A substitutional sodium impurity at the aluminum site in alpha-Al2O3 (charge 0, spin 1, about C1 symmetry, nucleus: Al with 6 O at 1.81 to 2.02 Å, 1.88 Å from the atom with the most spin, mean of 2 alike) was studied in HSE06 (remark: the isotropic part lacks core polarization), where its isotropic ²⁷Al HFCC equals -13.4 MHz and its ²⁷Al dipolar hyperfine coupling b (A∥ = a_iso + 2b) equals 0.49 MHz.

Within r²SCAN on HSE06 geometries, interstitial N next to interstitial N in wurtzite AlN in P63mc (charge +1, spin 1/2, about C1 symmetry, nucleus: Al with 4 N at 1.85 to 1.88 Å, 2.91 Å from the atom with the most spin) (remark: the isotropic part lacks core polarization) is found to have an isotropic ²⁷Al HFCC of 19.3 MHz and a ²⁷Al dipolar hyperfine coupling b (A∥ = a_iso + 2b) of 2.23 MHz.